First-principles data

Crystal, Case, Method, Remark, (+4/+2) charge transition level above the VBM of amorphous ZrO2 [eV]
O vacancy decorated with 2 H atoms near the amorphous ZrO2/amorphous Al2O3 interface, "depth in a-Al2O3 = 0.1 Å, relative to interface 1", HSE06, one site in one model; the passivant doesn't stay bonded at the defect; includes a wider rearrangement of the stack; this method missed its lab check, 3.19